{"formula": "wurtzite AlN", "sg": "P63mc", "case": "C on N's site next to S on N's site, in its lowest form at each charge", "xc": "HSE06", "remark": "the pair may not be bound; not checked against measurements", "lowest principal elastic dipole moment at charge +2 and EF = Ev (positive sign: defect expands the lattice) [eV]": 4.5, "middle eigenvalue of the elastic dipole tensor, charge state +2, EF at the valence band maximum (positive for lattice expansion) [eV]": 17.8, "maximum eigenvalue of the elastic dipole tensor Pij for q = +2 and EF = E_VBM (positive = expansive) [eV]": 31.4}
{"formula": "beta-silicon carbide", "case": "B_Si-Al_Si associate, lowest-energy configuration for each charge state", "xc": "HSE06", "remark": "not checked against measurements", "relaxation volume ΔV_rel of the 0 charge state [Å3]": -1.3, "minimum dE_f/dε over defect orientations for biaxial tensile strain in the (001) plane, charge state 0 [meV/%]": 2, "biaxial strain coefficient of the defect formation energy ((001) plane, tensile positive), highest value over all orientations, charge state 0 [meV/%]": 70, "rate of change of the formation energy with uniaxial-stress tensile strain along [110], q = 0, lowest value over orientations [meV/%]": -7, "dE_f/dε for uniaxial stress ∥ [110] (ε > 0 in tension, q = 0, max. over orientations) [meV/%]": 65}